DFT results

When Ag₁₁AuSn₄ (space group Pmmm) (middle pair) is calculated with r2SCAN+D3(BJ) (remark: doubtful: it includes the strain energy of another functional's geometry), the E(pair) − E(isolated defects) is -0.022 eV. When Ta₂Fe₇NiRh₂ (space group P2₁) (middle pair) is calculated with CHGNet 0.3.0 (machine-learned potential), the E(pair) − E(isolated defects) is -0.009 eV. We ran DFT (PBEsol) on ZrRu₁₇ (space group P-6m2) (two widely spaced dopants) (remark: doubtful) and found that its E(pair) − E(isolated defects) is 0.195 eV. When Ni7AgB4 (space group Immm) (close pair) is calculated with HSE06 hybrid DFT (remark: doubtful: it includes the strain energy of another functional's geometry), the E(pair) − E(isolated defects) is -0.092 eV. We ran r2SCAN meta-GGA on Hf5CdSi4 (space group P4/m) (middle pair) (remark: doubtful) and found that its E(pair) − E(isolated defects) is -0.188 eV. When Pd₈Te₇Cl (space group Pmm2) (middle pair) is calculated with MS0 (remark: doubtful: it includes the strain energy of another functional's geometry), the E(pair) − E(isolated defects) is 0.257 eV. When BGe₅N₈ (space group Cc) (middle pair) is calculated with r2SCAN+D3(BJ)-ATM (remark: doubtful: the cell, or its vacuum, may be too small for this result), the E(pair) − E(isolated defects) is -0.784 eV. When TiIn₇As₅Sb₃ (space group Cm) (close dopant pair) is calculated with r2SCAN+D3(BJ) (remark: doubtful: it includes the strain energy of another functional's geometry), the E(pair) − E(isolated defects) is -0.165 eV. We ran WC on K8BC7 (space group P1) (middle pair) (remark: doubtful: it includes the strain energy of another functional's geometry) and found that its E(pair) − E(isolated defects) is -0.012 eV. When CuPd₇Ag₁₀ (space group Cm) (middle pair) is calculated with r2SCAN meta-GGA (remark: doubtful: the reference from which the result counts may be unsound), the E(pair) − E(isolated defects) is 0.070 eV. When Be6Cd2Zn4Te11Br (space group Cm) (middle pair) is calculated with r2SCAN meta-GGA, the E(pair) − E(isolated defects) is -1.280 eV. When Sr3Ca15Bi2Te16 (space group P1) (close pair) is calculated with r2SCAN meta-GGA (remark: doubtful: the cells may be in different spin or electronic states, so their differences needn't come from the stated change), the E(pair) − E(isolated defects) is -0.841 eV.